rVV10 predicts that Nb4S5Se3 [P3m1] has an elastic constant C33 of 49.30 GPa, an elastic constant C44 of 3.71 GPa and a Poisson's ratio (Hill average) of 0.333. GGA-PBEsol gives the indium aluminum oxide InAlO3 [R3m] an elastic constant C33 of 323.1 GPa, an elastic constant C44 of 104.8 GPa, a Poisson's ratio (Hill average) of 0.305, a longitudinal speed of sound in a polycrystal of 7.380 km/s, a transverse speed of sound in a polycrystal of 3.910 km/s and an elastic Debye temperature of 587.1 K. HSE06+D3(BJ) predicts that ReMo3Se8 [P-6m2] has an elastic constant C33 of 90.30 GPa, an elastic constant C44 of 35.03 GPa and a Poisson's ratio (Hill average) of 0.183. GGA-PBEsol predicts that the Zr-In compound Zr3In [P63/mmc] has an elastic constant C33 of 194.8 GPa, an elastic constant C44 of 39.03 GPa, a Poisson's ratio (Hill average) of 0.319, a longitudinal speed of sound in a polycrystal of 4.665 km/s, a transverse speed of sound in a polycrystal of 2.403 km/s and an elastic Debye temperature of 287.5 K. HSE predicts that the niobium cobalt silicide NbCoSi2 [P4/nmm] has an elastic constant C33 of 306.8 GPa, an elastic constant C44 of 164.6 GPa, a Poisson's ratio (Hill average) of 0.210, a longitudinal speed of sound in a polycrystal of 7.744 km/s, a transverse speed of sound in a polycrystal of 4.693 km/s and an elastic Debye temperature of 649.3 K. GGA-PBEsol gives YZnBC [P4/nmm] an elastic constant C33 of 276.8 GPa, an elastic constant C44 of 74.62 GPa, a Poisson's ratio (Hill average) of 0.240, a longitudinal speed of sound in a polycrystal of 6.447 km/s, a transverse speed of sound in a polycrystal of 3.770 km/s and an elastic Debye temperature of 531.3 K. HSE gives BaAuGa3 [I4mm] an elastic constant C33 of 85.48 GPa, an elastic constant C44 of 37.13 GPa, a Poisson's ratio (Hill average) of 0.290, a longitudinal speed of sound in a polycrystal of 3.506 km/s, a transverse speed of sound in a polycrystal of 1.905 km/s and an elastic Debye temperature of 223.2 K. GGA-PBEsol predicts that the scandium titanium nitride ScTiN [P-6m2] has an elastic constant C33 of 252.9 GPa, an elastic constant C44 of 51.80 GPa, a Drude plasma energy (mean over directions) of 2.245 eV, a Drude plasma energy (in the basal plane) of 2.379 eV, a Drude plasma energy (along c) of 1.949 eV and a resistivity times mean free path, ρλ (mean over directions) of 29.81 10⁻¹⁶ Ω m².